Computed values

According to GGA-PBEsol, Mg5 Pd1 Rh4(110) surface in P4/mmm, tetragonal (8.8 Å film) (remark: doubtful) has a density of states within about 0.2 eV of the Fermi level of 0.735 states/eV per atom.

At the GGA-PBEsol level, the (010) surface of PtNi5Al6 in Cmmm (18.5 Å film) shows a density of states within about 0.2 eV of the Fermi level of 0.441 states/eV per atom.